According to r2SCAN+rVV10//rev-vdW-DF2, C2H6* dissociation to 2 CH3* on the Al termination of Ni2Al3(10-11) (remark: not checked against measurements) has a reaction energy (each species adsorbed separately) of -0.96 eV.

According to DFT (r2SCAN), the F–Au complex (F_i–Au_Si) in Si (ground-state structure at each charge state q) (remark: the spin is unsure) has a transition level above valence band (+1/0) of 0.20 eV, a pressure coefficient of the transition level's height above the valence band (+1/0) of 6 meV/GPa and a pressure coefficient of the transition level's depth below the conduction band (+1/0) of -23 meV/GPa.

According to rev-vdW-DF2 with HSE06 band edges, a Ba atom occupying a Ga lattice site (BaGa) in cubic ordered Ga0.875Al0.125As (F-43m) (ordered alloy, 24g site with 4-fold As coordination, mean distance 2.46 Å, atoms exchanged with the pure elemental phases) (remark: not converged with the cell's size; not checked against measurements) has a formation energy with Fermi level in mid gap of 1.29 eV and a most stable charge with Fermi level in mid gap of -1 e.

According to RPBE on r2SCAN geometries, In migration by the vacancy mechanism in Ti2AlC (P63/mmc) (on Al's site, paired with a vacancy of Al) (remark: not checked against measurements) has a solute-vacancy binding energy (positive if they attract) of 0.11 eV.

According to r2SCAN on HSE06 geometries, the S–Al complex (SGe–AlGe) in Ge (at the measured lattice, charge 0, spin 1/2, about C3v symmetry, nucleus: Ge with 4 Ge at 2.45 to 2.46 Å, 9.78 Å from the atom with the most spin, mean of 3 alike) (remark: the cell is far too small for this state; sensitive to the k-mesh) has a net spin on the atom (in its Voronoi cell) of 0.004 electrons.

At the ωB97X-D3(BJ) level, the gas-phase abstraction Ru(C2H5)Cp(CO)2 + Cl → Ru(CH3CH)Cp(CO)2 + HCl shows a C-H distance (reacting bond in the first reactant) of 1.10 Å, a C-H Mayer bond order (reacting bond in the first reactant) of 0.95, a Hirshfeld charge on the Ru in the first reactant of 0.33 e and a Hirshfeld charge on the C at the reaction site in the first reactant of -0.20 e.

According to DFT (r2SCAN), an O atom (bonded to 1 In and 3 Zn; 3.74 Å from the defect) at an O vacancy (charge 0; the missing O was bonded to 2 In and 2 Zn; nearest metals In at 1.7 Å, Zn at 1.9 Å, Zn at 2.1 Å, In at 2.9 Å and Zn at 3.2 Å) in amorphous In-Zn oxide (In:Zn = 1:5) (remark: not checked against measurements; a learned potential made the glass; it may ionize in a larger cell; with the core hole its sign may differ) has an initial-state O 1s binding-energy shift (relative to its element's mean in the defect-free film) of -0.27 eV and an initial-state O 1s binding-energy shift (relative to the same atom without the defect) of -0.20 eV.

At the PBEsol ΔSCF on r2SCAN+rVV10 geometries level, an N atom (bonded to 2 C and Ta, and to Ru of the surface; one of 2 alike) of intact adsorbed Ta(NtBu)(NEt2)3 on bare Ru(0001) (coverage 0.63 per nm²) (remark: not checked against measurements) shows a core-level N 1s binding-energy shift (relative to N bonded to 2 C and Ta in gaseous Ta(NtBu)(NEt2)3, after adding the adsorbate-free surface's work function) of 0.42 eV.

At the DD-PBE0 on HSE06 geometries level, the Zr–Lu complex (ZrHf–LuHf) in monoclinic HfO2 (charge +1, spin 1, about C1 symmetry, nucleus: O with 2 Hf at 2.11 to 2.27 Å and 1 Lu at 2.25 Å, with the most spin) shows an isotropic ¹⁷O hyperfine coupling a of -21.8 MHz, an axial ¹⁷O hyperfine coupling b (A∥ = a + 2b) of -57.6 MHz, a quadrupole coupling eQVzz/h of ¹⁷O of -13.6 MHz and a net spin on the atom (in its Voronoi cell) of 0.784 electrons.

According to r2SCAN+rVV10, the reaction GeH4(g) + Cl* → GeH3* + HCl(g) (exchange with a surface group; the two bonds swap partners) at a surface Sn atom next to Ge on Cl-covered Ge(001)-2×1 (surface cell area 2.56 nm²) (remark: not checked against measurements) has an activation barrier (from the adsorbed state) of 1.48 eV, a transition-state energy (relative to the separated reactants) of 1.31 eV, a reverse barrier (from the adsorbed products) of 1.39 eV and an overall barrier (largest rise from any state to a later one, desorption included) of 1.48 eV.

According to LAK ΔSCF on r2SCAN geometries, an O atom (neighbours Ga at 1.86 Å (which has 5 O), Ga at 1.87 Å (5 O), In at 2.18 Å (5 O); 3.97 Å from the defect) at interstitial H (charge -1; as H on metal; nearest metals In at 1.8 Å, In at 1.9 Å, Ga at 2.8 Å, In at 3.1 Å and In at 3.4 Å) in amorphous In-Ga oxide (In:Ga = 3:1) (remark: not checked against measurements; a learned potential made the glass; usually not the lowest form at this charge; without the cell's charged background, about 0.2 eV higher per unit of positive charge) has a core-level O 1s binding-energy shift (relative to its element's mean in the defect-free film) of 0.26 eV.

At the DD-PBE0 on HSE06 geometries level, the Ti–Ge complex (TiZr–GeZr) in monoclinic ZrO2 (P21/c) (charge +1, spin 1/2, about C1 symmetry, nucleus: O with 3 Zr at 2.06 to 2.16 Å, 2.78 Å from the atom with the most spin) (remark: a lower, rearranged state exists) shows an isotropic ¹⁷O hyperfine coupling a of -4.55 MHz, an axial ¹⁷O hyperfine coupling b (A∥ = a + 2b) of -5.05 MHz, a quadrupole coupling eQVzz/h of ¹⁷O of -0.54 MHz and a net spin on the atom (in its Voronoi cell) of 0.028 electrons.

According to PBEsol on r2SCAN geometries, a Na atom occupying a Rh lattice site (NaRh) in cubic Rh-Al compound RhAl (Pm-3m) (element-rich limits at μ_i = μ_i(pure element) or where a vacancy formation energy reaches zero, other compounds neglected) (remark: not checked against measurements) has a solution energy (Rh-rich, Na from bulk Na) of 3.77 eV and a solution energy (Al-rich, Na from bulk Na) of 1.84 eV.

At the DD-PBE0 on HSE06 geometries level, Hf on Si's site next to a vacancy of N in β-Si3N4 (P63/m) (charge 0, spin 1/2, on the N site with 3 Si at a mean 1.73 Å, about Cs symmetry, nucleus: N with 3 Si at 1.72 to 1.75 Å, 3.52 Å from the atom with the most spin, mean of 2 alike) shows an isotropic ¹⁴N hyperfine coupling a of 11.9 MHz, an axial ¹⁴N hyperfine coupling b (A∥ = a + 2b) of 2.18 MHz, a quadrupole coupling eQVzz/h of ¹⁴N of -2.25 MHz and a net spin on the atom (in its Voronoi cell) of 0.042 electrons.

According to DFT (r2SCAN), amorphous gallium zinc oxide (Ga:Zn = 5:1 in atomic ratio) with interstitial oxygen (remark: a learned potential made the glass; not checked against measurements, and a related check on crystals missed) has a standard deviation over sites of the transition level (0/-2) of 0.17 eV and a standard deviation over sites of the transition level above valence band (0/-2) of 0.15 eV.

At the LAK on r2SCAN geometries level, a Zn atom (bonded to 4 O; 3.21 Å from the defect) at an O vacancy holding one H (charge -1; as H on metal; the missing O was bonded to 4 Zn; nearest metals Zn at 1.8 Å, Zn at 1.8 Å, Zn at 2.0 Å, Zn at 2.2 Å and Ga at 3.1 Å) in Ga-Zn-O in the amorphous phase (Ga:Zn at. ratio 1:2) (remark: such values missed their lab check; a learned potential made the glass; it may ionize in a larger cell; metals trap two of the electrons, and in HSE06 such forms are almost never as stable as charge +1) shows a quadrupole coupling C_Q of ⁶⁷Zn of 30.7 MHz.

According to RPBE, a Si dangling bond, Si_3 backbonds, near the SiO2/Si0.75Ge0.25(001) interface with Si0.75Ge0.25 pseudomorphic to Si (0.8 Å into the Si0.75Ge0.25 from interface 2, total charge 0, reaction: Si-F → bare Si + F in a nearby bond) (remark: one path at one site in one model; the bonds that change differ from those named; not checked against measurements) has a forward barrier of 2.23 eV.

According to PBEsol on r2SCAN geometries, interstitially incorporated In in amorphous Pd80Si20 (geometry-optimized from the largest cavities, site average) (remark: the same calculation in r2SCAN missed its lab check; a learned potential made the glass; single hops understate the barrier to diffusion) has a barrier of the easiest single hop of 1.05 eV.

According to LAK on r2SCAN geometries, an H atom (neighbours In at 1.72 Å (which has 5 O); nearest O at 2.35 and 2.82 Å) at an O vacancy with one H 3.2 Å away (charge -1; as H on metal; the missing O was bonded to 2 In, 1 Ga and 1 Zn; the metals nearest to the vacant site are Ga at 1.5 Å, In at 1.9 Å, In at 2.1 Å, Ga at 3.7 Å and In at 3.8 Å) in amorphous In-Ga-Zn oxide (In:Ga:Zn = 4:1:1) (remark: such values missed their lab check, which had only other elements; a learned potential made the glass; it may ionize in a larger cell; metals trap two of the electrons, and in HSE06 such forms are almost never as stable as charge +1; includes a lasting rearrangement of the glass) has a quadrupole coupling C_Q of ²H of 0.069 MHz and a field-gradient asymmetry η of 0.02.

At the CCSD(T)//ωB97X-D3(BJ) level, the exchange reaction WH2Cl4(g) + SiH4(g) → WH3Cl3(g) + SiH3Cl(g) (remark: not checked against measurements; a lower saddle may exist; its basis overbinds saddles with such heavy atoms, so the barrier is probably too low) shows an activation enthalpy at 298 K (from separated reactants, singlet path) of 28.6 kJ/mol.

At the r2SCAN+rVV10 level, the band of the rock of CH3 bonded to Al (mixed with the Al-C stretch of CH3 bonded to Al; 2 modes per cell) at the reacting site before the step Cl* + AlMe2* → AlMe2Cl (earlier: AlMe2Cl monomer dissociates at its bond to Cl) on pristine Ir(111) (1.0 nm² supercell) (remark: such values missed their lab check in r2SCAN+rVV10) shows a harmonic wavenumber (intensity-weighted mean) of 657 cm-1 and a harmonic wavenumber with D in place of H of 504 cm-1.

According to rev-vdW-DF2 on r2SCAN+rVV10 geometries, the reaction Nb-O + NH3 → Nb-NH2 + H-O of one molecule with one Nb-O bond in a-Nb2O5 (one bond selected for low E_TS, r = 1.84 Å, CN(attacked Nb) = 5 O, CN(leaving O) = 2 Nb, θ(Nb–O–Nb) = 132°) (remark: not checked against measurements; a learned potential made the glass; other bonds change too; the search is unsure in glasses with a metal) has an energy of the molecule beside the bond before it reacts (relative to the free gas and the empty glass) of -1.28 eV.

At the ωB97X-D3(BJ) level, the reactant complex of the gas-phase oxidative addition Cu(hfac) + SiH2Cl2 → CuH(SiHCl2)(hfac) (singlet; hfac: hexafluoroacetylacetonate) shows an entropy at 298 K and 1 bar relative to the separated reactants of -157.4 J/(mol K), a Cu-Cl distance (additional bond between the two reactants) of 2.24 Å, a Cu-Cl Mayer bond order (additional bond between the two reactants) of 0.49 and a total Hirshfeld charge on the first reactant's atoms of -0.12 e.

At the ωB97X-D3(BJ) level, the gas-phase protolysis SiH2Cl2 + H2 → SiH3Cl + HCl shows an activation entropy at 298 K and 1 bar (from separated reactants, singlet path) of -111.6 J/(mol K) and a zero-point contribution to the activation enthalpy (from separated reactants, singlet path) of 10.9 kJ/mol.

At the DFT (r2SCAN) level, a Si vacancy near the interface of SiO2 on 4H-SiC(1-100) (2.8 Å into the 4H-SiC from interface 1, at a site bonded to 4 C) (remark: one site in one model; shallow levels aren't counted; the defect moves or rebonds away from this site) shows a stable charge with the Fermi level at the VBM of 4H-SiC of 2 e and a stable charge with the Fermi level at the CBM of 4H-SiC of -3 e.

At the RPBE level, off-center N on the Si site in orthorhombic hafnium silicide HfSi2 (Cmcm) (Si 4c site with nearest-neighbor Si at 2.58 Å) (remark: not checked against measurements; only metastable, as the same atoms are lower as a pair) shows a formation energy relative to that of N's most stable site (extreme Hf-rich limit, where a native defect costs no energy) of 1.16 eV, a formation energy relative to that of N's most stable site (extreme Si-rich limit, where a native defect costs no energy) of 2.44 eV and a formation energy relative to that of N's most stable site (chemical potentials midway between their two extremes) of 1.16 eV.

At the RPBE//rev-vdW-DF2 level, the TiSi(210) surface reaction CH3CH2CH2CH3* → CH3CH2CH2CH2* + H* (Si-terminated slab, cell edges b < c < a) (remark: the reactant is unbound in this method, so this means little) shows an activation barrier from the adsorbed reactant of 1.41 eV.

According to r2SCAN on HSE06 geometries, Ti on Hf's site next to a vacancy of O in HfSiO4 (I41/amd) (charge -2, spin 1, about Cs symmetry, nucleus: O with 1 Si at 1.69 Å and 2 Hf at 2.14 to 2.22 Å, 3.97 Å from the atom with the most spin) (remark: in a test radical the isotropic part was over 25% off the all-electron value) has an isotropic ¹⁷O hyperfine coupling a of 4.29 MHz and an axial ¹⁷O hyperfine coupling b (A∥ = a + 2b) of -0.23 MHz.

At the rev-vdW-DF2//r2SCAN+rVV10 level, the etch step (*As)2(*AsCl)GaCl → the surface without it + GaCl(g) (GaCl leaving; once the site has reacted with 1 Cl2) on bare (110) surface of GaAs (1.35 nm² supercell) (remark: not checked against measurements; a spin crossing wasn't calculated; a structure isn't fully relaxed; it's only for a move to another site; the saddle may be that of another motion) shows an activation barrier of 2.11 eV and a reverse barrier (from the adsorbed products) of 0.98 eV.

According to DFT (r2SCAN), N on P's site next to interstitial H in zinc-blende InP (F-43m) (charge +1, atom: N with 1 H at 1.03 Å and 3 In at 2.25 Å, part of the defect) has a Bader charge of N (ground state) of -1.21 e.

At the HSE06 on r2SCAN geometries level, a Zn atom (bonded to 4 O at 1.95 to 2.19 Å) in Ga-Zn-O in the amorphous phase (Ga:Zn at. ratio 2:1) (melt-quench model no. 8, without defects) (remark: such values missed their lab check; a learned potential made the glass) shows a quadrupole coupling C_Q of ⁶⁷Zn of 26.6 MHz.

At the LAK on r2SCAN geometries level, the O atom (of those within 4 Å) whose 1s level changes most at an O vacancy holding one H (charge +1) in amorphous phase of In-Ga-Zn-O with 1:1:2 cation stoichiometry (remark: such values missed their lab check; a learned potential made the glass; some sites include a lasting rearrangement of the glass) shows a size of the quadrupole coupling C_Q of ¹⁷O (mean over the 3 sites where it's bonded to 1 In and 2 Ga) of 5.24 MHz and a size of the quadrupole coupling C_Q of ¹⁷O (mean over the 5 sites where it's bonded to 1 In, 1 Ga and 2 Zn) of 2.66 MHz.